{"compound": "hydroxylated monoclinic HfO2(001), with 7.6 bridging OH per nm², then modified (OH replaced by Br: 3.8 per nm²)", "system": "recoil ejection of Br from the surface, Br sitting 0.87 Å below the top atom, 2-fold coordinated to substrate Hf, one run after a 6.37 eV kick straight out along the normal, lateral cell area 1.06 nm², 0 K", "method": "r2SCAN molecular dynamics", "remark": "the fragment may still share charge with the slab where its flight was stopped", "local magnetic moment in the atomic spheres of the Br at 13.3 fs [Bohr magnetons]": 0.00, "local magnetic moment in the atomic spheres of the Br at 28.3 fs [Bohr magnetons]": 0.00, "local magnetic moment in the atomic spheres of the Br at 43.3 fs [Bohr magnetons]": 0.00, "local magnetic moment in the atomic spheres of the Br at 61.3 fs [Bohr magnetons]": 0.00, "local magnetic moment in the atomic spheres of the Br at 82.3 fs [Bohr magnetons]": 0.00, "local magnetic moment in the atomic spheres of the Br at 106.3 fs [Bohr magnetons]": 0.00}
{"compound": "CH3CCHCCH3 on Al/Cu-terminated θ-CuAl2(101)", "method": "rev-vdW-DF2", "remark": "this method missed its lab check; the surface itself rearranges", "reaction energy of formation from gaseous CH4 and gaseous H2 [eV]": 4.92}
{"compound": "amorphous In-Ga-Zn oxide (In:Ga:Zn = 3:1:1)", "system": "O atom (bonded to 3 In and 1 Zn; 3.06 Å from the defect) at an O vacancy holding two H (charge 0; as two H on metals; the missing O was bonded to 2 In and 1 Ga; nearest metals In at 1.8 Å, Ga at 2.0 Å, In at 2.9 Å, Zn at 3.1 Å and In at 3.3 Å)", "method": "HSE06 on r2SCAN geometries", "remark": "such values missed their lab check; a learned potential made the glass; includes a lasting rearrangement of the glass", "¹⁷O quadrupole coupling C_Q (eQV_zz/h) [MHz]": 2.68}
{"compound": "S-modified Mo(110) (1.2 S nm⁻² added to the bare surface)", "system": "recoil ejection of Mo from the surface, Mo launched straight out along the surface normal, E_recoil = 7.748 eV, 10×Mo-Mo + 1×Mo-S bonds, 1.66 Å under the highest atom, A = 0.84 nm², T = 0 K, one run", "method": "r2SCAN molecular dynamics", "local magnetic moment in the atomic spheres of the Mo at 146.1 fs [Bohr magnetons]": 4.45, "local magnetic moment in the atomic spheres of the Mo at 192.81 fs [Bohr magnetons]": 4.52, "local magnetic moment in the atomic spheres of the Mo at 252.26 fs [Bohr magnetons]": 4.55}